monoclinic K$_3$NbO$_9$P$_2$ (space group P2$_1$/c, no. 14) by r²SCAN => energy offset between the first and second valence bands 0.00 eV
orthorhombic ordered CsLi$_2$Sb$_{0.5}$As$_{0.5}$ (space group Pmm2, no. 25) by r²SCAN+rVV10 => energy offset between the first and second valence bands 0.31 eV
monoclinic AgAs$_2$CuO$_6$ (space group C2/c, no. 15) by r²SCAN => energy offset between the first and second valence bands 0.00 eV
tetragonal H$_6$Mg$_2$Sr (space group P4/mmm, no. 123) by r²SCAN => energy offset between the first and second valence bands 1.90 eV
Cs2Hf(BO3)2 (space group R-3m) by r²SCAN+rVV10 => energy offset between the first and second valence bands 0.38 eV
monoclinic Rb$_3$Sc$_2$SmTe$_6$ (space group C2/m, no. 12) by r²SCAN+rVV10 => energy offset between the first and second valence bands 0.00 eV
monoclinic C$_{12}$H$_{15}$Cl$_2$NO$_2$S (space group Cc, no. 9) by r²SCAN+rVV10 => energy offset between the first and second valence bands 0.00 eV
C12H19NOZn (space group P-1) by r²SCAN+rVV10 => energy offset between the first and second valence bands 0.45 eV